DFT results

VNiPtSi3 (I212121)
functional: optPBE-vdW
remark: doubtful: it includes the strain energy of another functional's geometry
alloy formation enthalpy from the P4̄m2 parent compounds VNi₂Si₃ and VPt₂Si₃: 9.056 meV/atom